DFT results

PET-MAD-S 1.6 (machine-learned potential) run on ordered CdS0.75Se0.25 (Pmn21, orthorhombic), point defect Al_Cd (site 1 of 3), 1 in 16 finished: substitution energy = -0.65 eV
r²SCAN+SOC run on Ti4InSiC2 (P-6m2), (11-20) surface, 4.6 Å film finished: density of states within about 0.2 eV of the Fermi level = 0.544 states/eV per atom